Simulation summary

Calculations on a surface Ir atom (bonded to 9 Ir, and to N of the adsorbate; 0.2 Å above the adsorbate-free surface's top heavy atom) beside reacted Co(CO)3(NO) (split into C2CoNO3 (on Ir) and CO (on Ir)) on clean Ir(111) surface (at a coverage of 0.98/nm²) with r²SCAN on r²SCAN+rVV10 geometries (remark: other products may be lower) yield an initial-state Bader charge of Ir (no core hole) of 0.10 e and an Ir Bader charge (core-hole state, incl. hole charge) of -0.05 e.